Task: estimate the r²SCAN+rVV10 result for the Pd(001)/SnO(001) interface (remark: this method failed its lab check).
Answer: work of separation 2.30 J/m², work of adhesion (at most twice the metal's surface energy) 2.30 J/m² and contact angle 84 degrees

Task: estimate the r²SCAN+rVV10 result for tetragonal SrNb4O6(001) deposited on monoclinic TiS3(001) (remark: this method failed a lab check: work of separation).
Answer: work of separation 1.32 J/m²

Q: What does r²SCAN+rVV10 give for F-43m InAs(110) on I-42d AgGaTe2(110)?
A: The work of separation is 1.04 J/m², the shortest distance across is 2.44 Å and the interface dipole is -0.12 eV.

Task: estimate the r²SCAN+rVV10 result for the Pb(111)/Sn-terminated Zr2SnC(0001) interface.
Answer: work of separation 1.49 J/m², work of adhesion (at most twice the metal's surface energy) 0.93 J/m² and contact angle 0 degrees